Calculations on Si-Si oxidation in Si(GeH3)(SiH3)(OH)-SiH3 (SiGe model cluster) by H2O2(aq) (3 further explicit waters, etchant at 1 mol/L, multistep oxidation) with LC-ωPBE-D3(BJ)/SMD//B3LYP-D4 (remark: this method missed its lab check; in ωB97M-V/SMD it lies below a neighboring minimum, so is no barrier from that side) yield a Gibbs energy of the first transition state relative to the separated reactants (Si-O forms and H transfer, 25 °C) of 78.3 kJ/mol. Calculations on the splitting of the Ge-Ge bond by HF under aqueous conditions in the GeHF2-GeH3 cluster representing germanium (3 further explicit waters, etchant at 1 mol/L, associative path) with PBE0-D3(BJ)/SMD//B3LYP-D4 (remark: this method missed its lab check; in ωB97M-V/SMD it lies below a neighboring minimum, so is no barrier from that side) yield a Gibbs energy of the first transition state relative to the separated reactants (Ge-F forms and H transfer, 25 °C) of 27.2 kJ/mol and a Gibbs energy of the third transition state relative to the separated reactants (H transfer, 25 °C) of 152.0 kJ/mol. With ωB97M-V/C-PCM//B3LYP-D4, we obtain for the aqueous cleavage of the Si-N bond of Si(NHSiH3)2F-NHSiH3 (a cluster model of silicon nitride) by H2O2 (keeping its O-O bond) (3 further explicit waters, etchant at 1 mol/L, associative path) (remark: this method missed its lab check; in ωB97M-V/SMD it lies below a neighboring minimum, so is no barrier from that side) a Gibbs energy of the first transition state relative to the separated reactants (Si-O forms and H transfer, 25 °C) of 65.7 kJ/mol and a Gibbs energy of the second transition state relative to the separated reactants (H transfer, 25 °C) of 68.6 kJ/mol. With ωB97M-V/C-PCM//B3LYP-D4, we obtain for Ge–O bond cleavage in GeCl3-OGeH3 (a cluster model of GeO2) by F⁻ in aqueous solution (3 further explicit waters, etchant at 1 mol/L, associative path) (remark: this method missed its lab check; in ωB97M-V/SMD it lies below a neighboring minimum, so is no barrier from that side) a Gibbs energy of the first transition state relative to the separated reactants (Ge-F forms, 25 °C) of 45.2 kJ/mol. With r2SCAN-D4/SMD//B3LYP-D4, we obtain for the aqueous oxidation of the Si-C bond of Si(OH)3-CH2SiH3 (a cluster model of SiC or SiCO) by H2O2 with F⁻ (3 further explicit waters, etchant at 1 mol/L, its parts already together, multistep oxidation) (remark: this method missed its lab check; in ωB97M-V/SMD it lies below a neighboring minimum, so is no barrier from that side) a Gibbs energy of the first transition state relative to the separated reactants (Si-O forms and H transfer, 25 °C) of 64.1 kJ/mol. With PBE0-D3(BJ)/SMD//B3LYP-D4, we obtain for the aqueous cleavage of the Sn-O bond of Sn(CH3)(OH)2-OSn(OH)2CH3 (a cluster model of a tin-oxo resist) by Cl⁻ (3 further explicit waters, etchant at 1 mol/L, a path on which the metal first binds the new group) (remark: this method missed its lab check; in ωB97M-V/SMD it lies below a neighboring minimum, so is no barrier from that side; includes the metal's uptake of water; the metal may hold too few waters; forms with a further bridge, which can be much lower, were left out) a Gibbs energy of the first transition state relative to the separated reactants (Sn-Cl forms, 25 °C) of 12.5 kJ/mol. With ωB97M-V/C-PCM//B3LYP-D4, we obtain for the aqueous cleavage of the Si-O bond of SiF3-OPO(OH)2 (a cluster model of phosphosilicate glass) by F⁻ (3 further explicit waters, etchant at 1 mol/L, associative path) (remark: this method missed its lab check; no saddle was found, so a constrained structure stands in for it) a Gibbs energy of the first transition state relative to the separated reactants (Si-O forms, 25 °C) of -28.5 kJ/mol. Calculations on the oxidative attack of aqueous peroxyacetic acid on the Si–Ge bond of the Si(OSiH3)3-GeH3 cluster used to model SiGe below its native oxide (3 further explicit waters, etchant at 1 mol/L, multistep oxidation) with ωB97M-V/SMD//B3LYP-D4 (remark: this method missed its lab check; in ωB97M-V/SMD it lies below a neighboring minimum, so is no barrier from that side) yield a Gibbs energy of the first transition state relative to the separated reactants (Si-O forms and H transfer, 25 °C) of 65.5 kJ/mol. With ωB97M-V/SMD//B3LYP-D4, we obtain for Si–O bond cleavage in Si(OSiH3)F2-OSiH3 (a cluster model of SiO2) by HF2⁻ in aqueous solution (3 further explicit waters, etchant at 1 mol/L, associative path) (remark: this method missed its lab check; in ωB97M-V/SMD it lies below a neighboring minimum, so is no barrier from that side) a Gibbs energy of the first transition state relative to the separated reactants (Si-F forms, 25 °C) of 22.0 kJ/mol. Calculations on the aqueous oxidation of the Si-C bond of SiF3-CH3 (a cluster model of a low-k organosilicate) by HO2⁻ (3 further explicit waters, etchant at 1 mol/L, multistep oxidation) with ωB97M-V/C-PCM//B3LYP-D4 (remark: this method missed its lab check; no saddle was found, so a constrained structure stands in for it; in ωB97M-V/SMD it lies below a neighboring minimum, so is no barrier from that side; a structure keeps a stray imaginary mode) yield a Gibbs energy of the first transition state relative to the separated reactants (Si-O forms, 25 °C) of 25.1 kJ/mol. With ωB97M-V/C-PCM//B3LYP-D4, we obtain for the hydrolytic cleavage of Si–H by liquid water in the Si(GeH3)(OH)2–H cluster representing SiGe (3 further explicit waters, in pure water, associative path) (remark: this method missed its lab check; in ωB97M-V/SMD it lies below a neighboring minimum, so is no barrier from that side) a Gibbs energy of the first transition state relative to the separated reactants (Si-O forms and 2 H transfers, 25 °C) of 87.2 kJ/mol. Calculations on the aqueous hydrolysis of the germanium model compound GeH2(GeH3)-GeH3 at the Ge-Ge bond (3 further explicit waters, in pure water, direct path with no adduct) with DLPNO-CCSD(T)/CBS//B3LYP-D4 plus ωB97M-V/SMD solvation (remark: this method missed its lab check; no saddle was found, so a constrained structure stands in for it) yield a Gibbs energy of the first transition state relative to the separated reactants (Ge-O forms and Ge-Ge breaks, 25 °C) of 183.8 kJ/mol.